DFT results

CuAl [No. 12], Cu_Al–V_Al defect complex, angle between the a and c axes of 125° by RPBE (remark: the same calculation in r2SCAN missed its lab check on diffusion in compounds; its lowest form is Cu vacancy plus 2 × Cu on Al's site; a lower path may exist; the path runs obliquely to this direction) -> migration barrier (along c) 1.33 eV, activation energy of diffusion, formation plus migration (along c, stoichiometric crystal at 300 °C) 2.44 eV, migration barrier counted from the lowest metastable state on its path (along c) 1.18 eV
vacancy on the bcc W(310) surface, ideal truncation of the bulk crystal by GGA-PBEsol (remark: the same calculation in r2SCAN missed its lab check on pure metals' adatoms) -> migration barrier (along [001]) 2.09 eV, activation energy of diffusion, formation plus migration (along [001]) 2.38 eV, migration barrier (across [001]) 2.75 eV, activation energy of diffusion, formation plus migration (across [001]) 3.04 eV
Ti2AlC [No. 194], vacancy-assisted Co migration, on the Al sublattice, in a pair with one Al vacancy by PBEsol on r²SCAN geometries (remark: not checked against measurements; a lower path may be missing; activation energies built on it missed their lab check) -> migration barrier (within the (001) plane) 0.93 eV, top of the highest hop in which the guest moves (above the lowest guest-vacancy pair) 0.42 eV
zirconium [No. 194], vacancy-assisted Mo migration, on the Zr sublattice, in a pair with one Zr vacancy by RPBE on r²SCAN geometries (remark: not checked against measurements; a lower path may be missing) -> migration barrier (within the (001) plane) 0.60 eV, upper bound on the migration barrier (in all three dimensions) 0.70 eV, top of the highest hop in which the guest moves (above the lowest guest-vacancy pair) 0.60 eV